Calculated properties

Calculations on Hf3 O8 Sn1 (#156) with PBE0@PBE yield a theoretical Eg of 6.4 eV.

Calculations on B2 Ba1 O6 Zr1 (#148) (-1% biaxial strain in the (0001) plane) with HSEsol yield a theoretical Eg of 6.3 eV.